TaMn3 (Fm-3m, No. 225), (110)-oriented surface by r²SCAN -> specific surface energy 1.9 J/m²
ordered Ag2Te0.5S2.5 (I4/m, No. 87) by r2SCAN+rVV10 -> elongation of the Wulff polyhedron 1, equilibrium morphology flatness 1.09, fraction of the Wulff shape covered by the predominant {hkl} family 28 %, area-weighted mean surface energy from the Wulff construction 0.593 J/m², E_f of a 5 nm nanoparticle 0.026 eV/atom, equilibrium morphology sphericity 0.96
Fe11Si5 (Pm-3m) by r²SCAN -> theoretical density 7.39 g/cm3, E_hull (compound itself excluded from the hull) 64 meV per atom, E_coh 4.83 eV/atom, DOS at the Fermi level 0.53 per eV per atom
Ca26NiO27 (Fm-3m, No. 225) by r²SCAN -> mean atomic volume 14 Å^3/atom
BaYF5 (C2/c), (111) surface by r²SCAN -> specific surface energy 0.6 J/m²
Sn2MoO6 (P42/mnm) by HSE -> site magnetic moment (max.) 1.09 μ_B, μ_0M_s 0.00 T, energy by which FM order is favored over the best competing order -10 meV per magnetic atom
Cu2MgSnTe4 (I-42m, No. 121) by an optimally tuned hybrid (PBE-based) -> tuned fraction of short-range exact exchange 32.7 %, Wannier function spread (tuning orbital) 3.06 Å²
Y3MgIn (Cmcm, No. 63) by r²SCAN (remark: the magnetic order is undecided) -> site magnetic moment (max.) 0.34 μ_B, μ_0M_s 0.10 T, absolute value of the spin polarization at EF 3 %, energy by which FM order is favored over the best competing order 5 meV per magnetic atom
La3Ac (I4/mmm, No. 139), (111)-oriented surface by r²SCAN -> specific surface energy 0.7 J/m²
Mg3PdCu (Cmcm, No. 63), (010)-oriented surface by RPBE -> Cl adsorption energy (RPBE) -1.899 eV
Cu2ZrIn (Fm-3m) by r²SCAN -> modulus of rigidity 56 GPa, modulus of elasticity 148 GPa
Hg5Te4S (P3m1) by r2SCAN+rVV10 -> modulus of rigidity 11 GPa, modulus of elasticity 30 GPa
Zn2SiO4-I, chromium-for-silicon substitution (CrSi) by r2SCAN, against HSE06's band edges -> position of the defect's donor level below E_CBM 2.54 eV, defect acceptor level above the valence band edge 4.74 eV, ionisation energy of the defect's deepest level with respect to the closer band edge 2.29 eV, defect emission peak energy 1.61 eV, classical capture barrier height in the configuration coordinate diagram 0.70 eV
Zr2BN (R-3m, No. 166) by r²SCAN -> modulus of rigidity 129 GPa, modulus of elasticity 321 GPa
In4As3P (P-43m), interstitial Cu by r2SCAN+rVV10 (remark: may include the filling of a band) -> binding energy of a single interstitial Cu atom -1.83 eV
Te2SeO7 (Pmn2_1, No. 31) by HSE06+D3 -> calculated direct band gap 4.74 eV, calculated band gap with SOC 4.54 eV, theoretical density 4.94 g/cm3, E_hull (compound itself excluded from the hull) 26 meV per atom; vs experiment: density = 4.82 g/cm³ (directly measured density, not X-ray)
ThPdGa5 (P4/mmm, No. 123) by r²SCAN -> calculated electronic band gap 0.0 eV
Sr3Nb2O8 (R-3m, No. 166), (01-15)-oriented surface by r²SCAN (remark: a learned potential puts a cut that couldn't be used 0.07 J/m² lower; the crystal distorts in a learned potential) -> semilocal EA 1.71 eV, semilocal IP 6.67 eV
Cu2InAlTe4 (I-4, No. 82) by HSE06+D3 -> calculated electronic band gap 1.8 eV
Ba3MnO5 (I4/mcm, No. 140) by r2SCAN+U -> ΔEf -2.6 eV/atom
CaW53 (Pm-3m, No. 221), ISPIN = 1 by r²SCAN -> mean atomic volume 16 Å^3/atom
YPd2Si2 (I4/mmm, No. 139), (116)-oriented surface by r2SCAN+rVV10 -> work function Φ 4.1 eV
FePt15Se16 (Fmm2, No. 42) by r²SCAN -> modulus of rigidity 24 GPa, modulus of elasticity 66 GPa
LiMn4O8 (P2_12_12_1, No. 19) by r2SCAN+U -> net magnetic moment μ 0.0 μB/atom